DFT results

Within PBEsol, Ni substituting for Co in L12 TiCo3 in Pm-3m (1 in 24) is found to have a substitution energy of -0.2 eV.
Mn_{Cu} in HoCu2In in Fm-3m, no. 225 (1/16 substitution) was studied in r2SCAN (remark: doubtful: the cells may be in different spin or electronic states, so their differences needn't come from the stated change), where its substitution energy equals -0.4 eV.
Cl_{I} in a sheet of ZrS2I2 (1/12 substitution) was studied in PET-OMat-S (machine-learned potential), where its substitution energy equals -1.1 eV.
Sb_{Te} (site 1 of 4) in HfZr2Se2Te4 in P1, no. 1 (1/16 substitution) was studied in LDA (remark: doubtful: it includes the strain energy of another functional's geometry), where its substitution energy equals 1.2 eV.
Pb_{Sb} (site 1 of 2) in Sc8SnSb5 in I-4, no. 82 (1/10 substitution) was studied in TM (remark: doubtful: it includes the strain energy of another functional's geometry), where its substitution energy equals 1.2 eV.
Within PBEsol, Na_{Ca} in CaSnO3 in R-3, no. 148 (1/8 substitution) is found to have a substitution energy of 5.1 eV.
Within HSE06, Ga_{Ge} (site 12 of 13) in SnGe13 in P1, no. 1 (1/26 substitution) (remark: doubtful: it includes the strain energy of another functional's geometry) is found to have a substitution energy of 0.3 eV.
Y_{Sc} in cubic Laves phase ScNi2 (1/8 substitution) was studied in r2SCAN, where its substitution energy equals 0.4 eV.
Within PBEsol, O_{Cl} in K2SCl6 in Fm-3m, no. 225 (1/24 substitution) is found to have a substitution energy of -0.3 eV.
Within HSE06, Br_{Cl} (site 4 of 4) in W2NCl8 in P-1, no. 2 (1/24 substitution) (remark: doubtful: it includes the strain energy of another functional's geometry) is found to have a substitution energy of 0.4 eV.
Within r2SCAN, Li_{Zn} in SrNiCuZn in R3m, no. 160 (1/8 substitution) is found to have a substitution energy of 0.9 eV.
Within MS-B86bl, Y_{Zr} (site 1 of 2) in ZrPdAs in P6_3/mmc, no. 194 (1/16 substitution) (remark: doubtful: it includes the strain energy of another functional's geometry) is found to have a substitution energy of -1.0 eV.
Fe_{Cu} (next to 7 Cu, 2 Ni and 3 Zn) in NiCu7Zn4 in P-1, no. 2 (1/14 substitution) was studied in SevenNet-0 (machine-learned potential), where its substitution energy equals 0.4 eV.
Ni_{Fe} (next to 4 Fe and 4 Ge) in D03 Fe3Ge (1/24 substitution) was studied in rVV10 (remark: doubtful: it includes the strain energy of another functional's geometry), where its substitution energy equals -0.2 eV.
Within SOGGA, Al_{Zn} (5-fold site) in CaPdZn2Ge in C2, no. 5 (1/10 substitution) (remark: doubtful: it includes the strain energy of another functional's geometry) is found to have a substitution energy of -0.4 eV.
Within PBEsol, Sn substituting for Nb in A15 Nb3Ge in Pm-3n (1 in 24) is found to have a substitution energy of 0.2 eV.